Calculated properties

PET-MAD-S 1.6+D3(BJ) (machine-learned potential) gives trigonal ordered InTe0.25Se0.375S0.375 (P3m1) a formation energy of -0.63 eV per atom.
LDA gives rhombohedral AsBa6BiNa2O12 (R-3) a formation energy of -2.48 eV per atom.
GGA-PBE predicts that Li2SbNbS6 (R-3) has a formation energy of -0.67 eV per atom.
GGA-PBE predicts that monoclinic ordered Ta0.6Nb0.4Ru (P2/m) has a formation energy of -0.33 eV per atom.
LDA gives tetragonal AlCN2Nb2 (I4mm) (remark: doubtful: it includes the strain energy of another functional's geometry) a formation energy of -1.10 eV per atom.
r²SCAN+rVV10 predicts that tetragonal CaO3Ti (P4mm) (remark: doubtful: it relaxed to a cell whose proportions differ from the given one's by over 8%) has a formation energy of -3.46 eV per atom. When CaO3Ti (β) is measured, the formation enthalpy is -1660.6 kJ/mol (298 K).
rev-vdW-DF2 gives Sn3GeS4Se4 (P-3m1) a formation energy of -0.34 eV per atom.
PBE+D3(BJ) predicts that In2CS (P3m1) has a formation energy of 0.20 eV per atom.